As dangling bond backed by one each of As, Ga and In, with a SH group added, near the interface of Al2O3 on As-terminated In0.5Ga0.5As(001), 0.9 Å into the In0.5Ga0.5As from interface 1, the upper As-terminated (001) face of In0.5Ga0.5As against Al2O3
functional: TASK
remark: one site in one model; a lower structure may be missing; the passivant also bonds to other atoms; the passivant doesn't stay bonded at the defect; the defect moves or rebonds away from this site; the same calculation in HSE06 missed its lab check
0/-2 CTL relative to the In0.5Ga0.5As VBM: 0.57 eV

As on Ga's site near the interface of pseudomorphic In0.5Ga0.5As on InP(001), 2.3 Å into the In0.5Ga0.5As from interface 1, at a site bonded to 4 As
functional: HISS
remark: one site in one model; the same calculation in HSE06 missed its lab check
+2/+1 CTL relative to the In0.5Ga0.5As VBM: 0.31 eV
+1/0 CTL relative to the In0.5Ga0.5As VBM: 0.64 eV